Crystal; Symmetry; Case; Functional; Remark; Orbital MR (B ⊥ I, Bλ = 100 T nm, three-axis average) [%]; Orbital MR (B ⊥ I, Bλ = 1000 T nm, three-axis average) [%]; Longitudinal orbital MR (three-axis average, field × mean free path = 100 T nm) [%]; Longitudinal orbital MR (three-axis average, field × mean free path = 1000 T nm) [%]
Ni2SbTe2; P63/mmc, no. 194; geometry optimized at the r²SCAN level; r2SCAN + Boltzmann transport with a constant mean free path; "not checked against measurements; without dispersion, so weakly bound layers or chains may lie too far apart"; 1.6; 49; 0.42; 5.6
TlMo3Te3; P63/m, no. 176; geometry optimized at the r²SCAN level; r2SCAN + SOC + Boltzmann transport with a constant mean free path; "not checked against measurements; without dispersion, so weakly bound layers or chains may lie too far apart; its Fermi surface is small, so slight doping could change this greatly"; 5.0; 76; 4.0; 20
La3RuI3; P21/m, no. 11; r2SCAN-optimized geometry with lattice parameters b < a < c; r2SCAN + Boltzmann transport with a constant mean free path; "not checked against measurements; without dispersion, so weakly bound layers or chains may lie too far apart; its Fermi surface is small, so slight doping could change this greatly; it has a gap, or nearly one, in some functional, so may be no metal"; 7.0; 140; 4.3; 33
TaCr2; P63/mmc, no. 194; geometry optimized at the r²SCAN level; r2SCAN + Boltzmann transport with a constant mean free path; not checked against measurements; 1.2; 29; 0.38; 7.0